Computed values

the monoclinic ordered Ge0.75Si0.25 (001) surface (No. 11) (hydrogen-terminated film, 13.0 Å thick) was studied in HSEsol, where its electron affinity equals 3.55 eV. Within HSE06, the hexagonal SrAgBi (11-20) surface (No. 186) (7.3 Å thin film) is found to have an electron affinity of 3.62 eV. A slab cut parallel to the (0001) plane of Ba2NiF6 (≈9-Å-thick layer with the outermost Ba substituted by Sr, indices in the ordered crystal's lattice basis) was studied in rVV10, where its electron affinity equals 2.85 eV. Within mTASK, the hexagonal SrAuBi (11-20) surface (No. 186) (7.2 Å thin film) is found to have an electron affinity of 2.77 eV. the tetragonal KTlSe2 (100) surface (No. 140) (12.0 Å thin film) was studied in HSE12s+SOC, where its electron affinity equals 3.97 eV. Within HISS, the monoclinic RbHgSbSe3 (001) surface (No. 14) (8.4 Å thin film) is found to have an electron affinity of 2.54 eV. the tetragonal BeAg2I4 (101) surface (No. 121) (5.6 Å thin film) was studied in HISS, where its electron affinity equals 2.59 eV. Within HSE06, the rhombohedral ordered Mg0.25Hg0.25Zn0.5S (11-20) surface (No. 160) (7.8 Å thin film) is found to have an electron affinity of 3.59 eV. Within HISS, the trigonal K2AgCoH6 (11-20) surface (No. 164) (11.2 Å thin film) is found to have an electron affinity of 1.52 eV. In-site Pb in a sheet of InSbSe3 (14.3% Pb-doped) was studied in HSEsol (remark: doubtful), where its electron affinity equals 5.25 eV. the monoclinic ordered CdS0.4Se0.6 (100) surface (No. 5) (14.2 Å thin film) was studied in r²SCAN, where its electron affinity equals 4.87 eV. A freestanding sheet of monoclinic CaOBr (No. 12) (3 layers thick) was studied in r²SCAN, where its electron affinity equals 4.16 eV. The (11-20) surface of CdInPSe (R3m) (8.4 Å film) was studied in r²SCAN+D4, where its electron affinity equals 4.01 eV. The (0001) surface of rhombohedral Sc2Te3 (scandium sesquitelluride) (No. 167) (6.6 Å thin film) was studied in HISS+SOC, where its electron affinity equals 3.69 eV. the monoclinic CaLaCuTe3 (010) surface (No. 11) (6.4 Å thin film) was studied in r²SCAN+rVV10, where its electron affinity equals 3.54 eV. Within r²SCAN+rVV10, the (110) surface of monoclinic Cd2SnO4 (dicadmium stannate) (No. 12) (12.5 Å thin film) is found to have an electron affinity of 5.33 eV. Within r²SCAN, the (100) surface of NaO2Cl (C2/c) (14.5 Å film) is found to have an electron affinity of 2.45 eV. the orthorhombic ordered Mg0.5Zn0.5Te (010) surface (No. 33) (8.9 Å thin film) was studied in vdW-DF3-opt2, where its electron affinity equals 3.52 eV. The (010) surface of MgHgS2 (Pmc21) (21.0 Å film) was studied in PBEsol, where its electron affinity equals 4.91 eV. the rhombohedral ordered In0.25Al0.75P0.5As0.5 (11-20) surface (No. 160) (6.0 Å thin film) was studied in HSE12+SOC, where its electron affinity equals 4.69 eV. Within vdW-DF-C09, a freestanding sheet of rhombohedral Bi2PoSe2 (No. 160) (layer number N = 1) (remark: doubtful) is found to have an electron affinity of 5.16 eV. Within HISS, the trigonal Th2N2Se (11-20) surface (No. 164) (6.0 Å thin film) is found to have an electron affinity of 2.10 eV. Within HSE06, the (11-20) surface of BaCaS2 (P63/mmc) (10.4 Å film) is found to have an electron affinity of 1.47 eV. the tetragonal SrCuSF (100) surface (No. 129) (17.5 Å thin film) was studied in HISS, where its electron affinity equals 1.63 eV. the tetragonal Zr2Pt2GaBi (110) surface (No. 122) (8.9 Å thin film) was studied in r²SCAN, where its electron affinity equals 3.93 eV. Within r²SCAN+D3(BJ), a freestanding sheet of ordered Sb2Se1.5Te1.5 (remark: doubtful) is found to have an electron affinity of 4.56 eV. Within r²SCAN+D3(BJ), the LiTiSi2O6 pyroxene (110) surface (12.6 Å thin film) is found to have an electron affinity of 3.69 eV. Within HSE06, the orthorhombic ordered Hf0.5Ti0.5Se2 (110) surface (No. 74) (5.2 Å thin film) is found to have an electron affinity of 4.54 eV. Within PBEsol, the ST12 germanium (100) surface (hydrogen-terminated film, 5.9 Å thick) is found to have an electron affinity of 3.87 eV. Within LDA, the monoclinic CuZnGaSe3 (010) surface (No. 8) (5.9 Å thin film) is found to have an electron affinity of 4.23 eV. Within HSE06, a slab cut parallel to the (001) plane of CaMgF4 (≈8-Å-thick layer with the outermost F substituted by Cl, indices in the ordered crystal's lattice basis) is found to have an electron affinity of 1.79 eV. Within r²SCAN, the monoclinic Pb3SnSe4 (010) surface (No. 12) (10.7 Å thin film) is found to have an electron affinity of 4.32 eV.